Simulation summary

amorphous WSi$_{2}$ with one W atom replaced by Sb, site-averaged by RPBE on r²SCAN geometries (remark: not checked against measurements; a learned potential made the glass; sites were chosen for an easy hop of the host's atom) => barrier to jump into a neighbouring W vacancy 0.85 eV
amorphous W$_{50}$Si$_{20}$N$_{30}$ with one W atom replaced by Ga, site-averaged by r2SCAN meta-GGA (remark: not checked against measurements; a learned potential made the glass; only 2 sites gave a value; sites were chosen for an easy hop of the host's atom) => barrier to jump into a neighbouring W vacancy 0.62 eV